Calculated properties

Compound, Space group, Functional, Total magnetic moment per atom [μB/atom]
Sc3TaN4, P63/mmc, r2SCAN, 0.00